When BaBi2O6 (Fddd) is calculated with DFT-r2SCAN, the ΔHf is -1.47 eV/atom.
When Au4In5Sn3 (I-42m) is calculated with r2SCAN+SOC (remark: doubtful: it includes the strain energy of another functional's geometry), the ΔHf is -0.24 eV/atom.
We ran SevenNet-0 (machine-learned potential) on Cu4Hg2SnPbSe8 (Imm2) and found that its ΔHf is -0.24 eV/atom.
We ran PET-MAD-S 1.6 (machine-learned potential) on CsCuF3 (I4/mcm) and found that its ΔHf is -2.31 eV/atom.